Boltzmann equation in the hybrid HSE06 predicts that LiMnVO4 [Cmcm] (remark: without scattering by spins) has a κph anisotropy ratio (max/min, 300 K, HSE06-BTE) of 1.25, a κL along the lowest-κ direction at 300 K (HSE06, BTE) of 4.50 W/mK, a mean phonon thermal conductivity at 300 K from Boltzmann transport with the HSE06 hybrid functional of 5.00 W/mK and an isotropically averaged κph for 50 nm grains at 300 K at the HSE06 level of 3.4 W/mK.
at 0 K, r2SCAN+rVV10 gives BiAlTeCl4 [I-4] a maximum clamped Pockels coefficient r^S of 4.60 pm/V, a highest clamped EO figure of merit n³r of 36.3 pm/V and a best-direction ratio of clamped n³r to the dielectric constant along the field of 4.034 pm/V.
r2SCAN meta-GGA predicts that HfZr2N4 [Pnma] has a volume per atom of 12.1 A^3/atom.
r2SCAN meta-GGA predicts that MoSi [P213] has a bulk resistivity at room temperature of 85.9 uOhm cm.
r2SCAN, with independent particles predicts that Heusler Co2HfSn has a thin-film extinction coefficient (k) at λ = 365 nm of 2.84 and an optical constant n of the film at a wavelength of 365 nm of 3.95.
r2SCAN meta-GGA predicts that Zr5Si2Bi [I4/mcm] has a volume per atom of 20.7 A^3/atom.
Meep, on r2SCAN+U with the gap of HSE06 gives LiLa2MoO6 [P21/c] a wire-grid polarizer extinction ratio at 365 nm of 0.4 dB and a wire-grid polarizer transmittance at 365 nm of 96 %.
r2SCAN meta-GGA predicts that the Ca3Ag2Sn3(041) surface [Cmcm] has a specific surface energy of 0.73 J/m^2.